Simulation summary

When the (Y_Al + O_N) complex in 2H-aluminum nitride (charge -1, C1 but nearly Cs symmetry, atom: the defect's O, with 3 Al and 1 Y as neighbours) is calculated with HSE06 at r2SCAN's lattice, the highest local vibrational mode (LVM) frequency with only this atom allowed to move is 745 1/cm. When a wurtzite Zn₀.₆₇Mg₀.₃₃O(0001) capacitor with short-circuited Ta(110) electrodes (8 cation layers, ordered zigzag-chain alloy, bcc Ta electrodes lattice-matched to the film, monodomain) is calculated with LDA on r2SCAN+rVV10 geometries (remark: the same calculation in HSE06 missed its lab check; an interface reacted; carriers spilled into the film in r2SCAN+rVV10, so barriers and fields reflect a pinned band edge, not the interface), the electron SBH at the interface on the tail side of the polarization vector is -0.47 eV, the electron SBH at the interface on the head side of the polarization vector is -0.43 eV, the EF − EV at the interface that the polarisation points away from is 2.14 eV and the Φp (P pointing toward the interface) is 2.10 eV. We ran LAK on r2SCAN geometries on a Zn atom (bonded to 4 O; 3.39 Å from the defect) at an O vacancy holding one H (charge -1; as H on metal; the missing O was bonded to 1 Ga and 2 Zn; nearest metals Zn at 1.4 Å, Ga at 1.6 Å, Zn at 2.3 Å, Zn at 3.2 Å and Zn at 3.3 Å) in amorphous Ga-Zn-O with Ga:Zn = 1:2 (remark: such values missed their lab check; a learned potential made the glass; metals trap two of the electrons, and in HSE06 such forms are almost never as stable as charge +1) and found that its electric quadrupole interaction constant C_Q(⁶⁷Zn) is 39.8 MHz. When the recoil ejection of H from the surface of H-passivated Si(111) (initially one H per top-layer Si) with HCl added at a coverage of 3.5 nm⁻² (single trajectory, H bonded to 1 surface Si atom and 0.20 Å lower than the highest atom, given 4.468 eV of kinetic energy along the outward normal, 1.15 nm² supercell, T = 0 K) is calculated with r2SCAN molecular dynamics, the restoring force on H at 1.88 fs is 2.23 eV/Å, the restoring force on H at 4.04 fs is 2.77 eV/Å, the restoring force on H at 6.77 fs is 1.80 eV/Å, the restoring force on H at 10.32 fs is 0.88 eV/Å and the restoring force on H at 16.21 fs is 0.33 eV/Å. When interstitial H in amorphous In-W oxide (In:W = 14:1) (156-atom sample no. 6) is calculated with HSE06 (remark: a learned potential made the glass; the activation energy is too high, to judge by measurements on In-Ga-Zn oxides), the long-range migration barrier from the lowest-energy site, charge state +1 is 1.51 eV. We ran HSE06 on the point defect Mn_Hf in HZO [Pc, no. 7] (polar orthorhombic phase, Hf and Zr in alternate (001) planes, charge +1, spin 2, about C1 symmetry, nucleus: Hf with 7 O at 2.02 to 2.35 Å, 3.32 Å from the atom with the most spin) (remark: hardly checked against measurements for such a metal; a state with opposed spins is lower; the ground state is unsure; the isotropic part lacks core polarization) and found that its ¹⁷⁷Hf principal hyperfine coupling constant (smallest in magnitude) is 2.32 MHz, its ¹⁷⁷Hf principal hyperfine coupling constant (middle by magnitude) is 2.48 MHz and its largest-magnitude principal value of the ¹⁷⁷Hf hyperfine tensor is 3.19 MHz. When the removal of one surface atom as Ta(g) on cubic TaN(100), bare before modification, with each of 5.2 N per nm² replaced by 3 Cl (surface area of 0.77 nm² per cell) is calculated with r2SCAN+rVV10 (remark: not checked against measurements; a rebuilt layer, which a real surface needn't reach; an upper bound; r2SCAN+rVV10's magnetism here may be an artefact; the slab may be too thin; the starting surface has a lower form), the ΔE_removal at the most favorable site found, with any ligands drawn from the surface is 9.56 eV. We ran ωB97M-V/C-PCM//B3LYP-D4 on the aqueous reaction H3PO4 + Ge(GeH3)3(OGeH3) → P(O)(OH)2(OGe(GeH3)3) + GeH3(OH) (undissociated molecules at 1 mol/L in pure water, no explicit solvent) (remark: checked against only a few measurements) and found that its ΔG at 25 °C is -7.9 kJ/mol.